| formula | symmetry | system | functional | electron affinity [eV] |
|---|---|---|---|---|
| pyrite-type GeN2 | - | (001) slab, 9.4 Å film | rev-vdW-DF2 | 4.43 |
| monoclinic AgLa2P2O | #12 | (110) slab, 12.1 Å film | DFT (r2SCAN) | 2.25 |
| monoclinic Bi2Sb2STe5 | #10 | nanosheet, 2 layers | DFT (LDA) | 4.57 |
| SrAuAs | P-6m2 | (11-20) surface, 8.9 Å film | WC | 3.01 |
| trigonal Zn2Hg2SeTe3 | #156 | (11-20) slab, 6.6 Å film | DFT (r2SCAN) | 3.92 |
| La2OS2 | - | (010) thin film, about 8 Å thick (on the ordered crystal's own axes), with Te for the outermost S | hybrid DFT (HSE06) | 3.39 |
| trigonal Ga2Mg2S2Se3 | #164 | nanosheet, 1 layer | DFT (LDA) | 4.31 |
| CoAsTe | P213 | (001) surface, 14.8 Å film | DFT (LDA) | 4.80 |